Calculated properties

crystal & space group & case & method & remark & result & lab value \\
\hline
Al2ScLaO6 & R32, rhombohedral & - & WC & - & harmonic average of the effective mass of holes over crystal directions 0.982 mₑ & - \\
AuC6 & P6/mmm, hexagonal & pressurized to 3 GPa & r²SCAN+SOC & - & volume per atom 11.8 Å^3/atom & - \\
Sc2ZnSe4 & I-42m, tetragonal & - & DFT-PBE & - & harmonic average of the effective mass of holes over crystal directions 2.070 mₑ & - \\
CdHf2 & I4/mmm, tetragonal & - & rev-vdW-DF2 & without LO-TO splitting & highest Γ-point phonon frequency 139 cm^-1 & - \\
HfZrO4 & I-4m2, tetragonal & (001) plane strained biaxially by +3% & HSE06@PBE & - & calculated lowest direct band-gap energy E_dir 6.018 eV & - \\
WS2 & - & 2D sheet & LAK & without LO-TO splitting & highest Γ-point phonon frequency 431 cm^-1 & - \\
TaW6 & C2/m & -2.4% biaxial strain in the (001) plane & AM05 & doubtful: the k-mesh, or the interpolation on it, may be too coarse & average DOS within approximately ±0.2 eV of the Fermi level 0.400 states/eV per atom & - \\
Co2SrP2 & I4/mmm, tetragonal & - & PET-OMat-S (machine-learned potential) & - & ΔEf -0.85 eV atom⁻¹ & - \\
HfMoSiN & R3m, rhombohedral & - & DFT-PBEsol & - & volume per atom 13.7 Å^3/atom & - \\
In2BSb3 & Imm2, orthorhombic & - & DFT-r2SCAN & - & ΔEf 0.09 eV atom⁻¹ & - \\
NaCuS & P4/nmm & - & DFT (LDA) & doubtful: the gap is so narrow that the bands may be inverted & average electron effective mass 0.09 mₑ & - \\
Ge7Sn & Pmn21, orthorhombic & - & DFT (LDA) & - & ΔEf 0.05 eV atom⁻¹ & - \\
In4TeSe2S & P3m1 & - & PBE+D3(BJ) & - & lowest q = 0 optical phonon frequency ν_opt (minus sign if imaginary) 16.19 cm^-1 & - \\
AlGaAs2 & P3m1, trigonal & (0001) plane strained biaxially by -2% & DFT-PBEsol & - & unit cell dimension a 3.931 angstrom; c-axis lattice parameter 6.664 angstrom; mass per unit volume 4.591 g/cc; mean nearest-neighbour distance 2.430 angstrom; minimum first-shell coordination distance d_min of Ga 2.433 angstrom; maximum first-shell bond length around gallium 2.463 angstrom & - \\
FePI & Pmn21, orthorhombic & +2% strain applied along the [010] axis & revPBE & - & strain energy 1.950 meV atom⁻¹; uniaxial stress σ (positive in tension) 1.592 GPa & - \\
GeSc2TiO6 & R3 & +1% biaxial strain in the (0001) plane & DFT (LDA) & - & strain energy 1.854 meV atom⁻¹; mean in-plane stress (negative in compression) 2.762 GPa & - \\
2H-SiC & P63mc, hexagonal & - & rev-vdW-DF2 & - & calculated VBM–CBM gap 2.38 eV & band gap = 3.3 eV (2H) \\
InTlN2 & Cm, monoclinic & under +4.5% shear between [001] and [010] & PET-OMAD-S (machine-learned potential) & - & strain energy 4.314 meV atom⁻¹; shearing stress (τ) 1.887 GPa & - \\
Al2GaBN4 & Pm, monoclinic & - & DFT-r2SCAN & - & average electron effective mass 0.35 mₑ & - \\
Pb2Ge2Se3Te3 & Cm, monoclinic & - & r²SCAN+rVV10 & doubtful: it includes the strain energy of another functional's geometry & ΔEf -0.14 eV atom⁻¹ & - \\
AlBNSb & P-6m2, hexagonal & - & rVV10 & doubtful: it relaxed to a cell whose proportions differ from the given one's by over 8% & ΔEf 0.26 eV atom⁻¹ & - \\
ZnSnO2 & P4mm & - & PBE+D3(BJ) & doubtful: the cell is unstable against strain in DFT & elastic stiffness coefficient c11 90.72 GPa; elastic stiffness coefficient c12 84.06 GPa; elastic stiffness coefficient c13 9.23 GPa; elastic stiffness coefficient c33 20.13 GPa; elastic stiffness coefficient c44 -5.27 GPa & - \\
MnHfO3 & R3c & +0.75% biaxial strain in the (0001) plane & DFT-PBE & - & calculated lowest direct band-gap energy E_dir 2.169 eV & - \\
SnSiO4 & P2, monoclinic & -1.5% strain applied along the [010] axis & rigid-ion Morse (force field) & - & volume per atom 14.6 Å^3/atom & - \\